First-principles data

formula  symmetry  system  functional  V/N [A^3/atom]
ZrSi5N8  R-3m, #166  -  GFN1-xTB (tight binding)  9.5
Mn3Fe3GaSi  R3m  +1.5% uniaxial strain along [0001]  MACE-MPA-0 (machine-learned potential)  11.8